Calculated properties

We ran PBEsol+DMFT at 600 K on MoAc2O5 (space group No. 62) (double counting: following, bands: pbesol, kelvin: 600) and found that its magnetic ions' share of the states at the poorer edge of that gap is 66 %.